1. BaTaNbSe4 (space group Pbcm), temperature: 300: r²SCAN lattice thermal conductivity along c at 300 K by the Boltzmann equation in r2SCAN 4.31 W/(m K)
2. Ba3 Si1 Te5 (space group No. 62), temperature: 300: r2SCAN+rVV10 lattice thermal conductivity along c at 300 K by the Boltzmann equation in r2SCAN 0.40 W/(m K)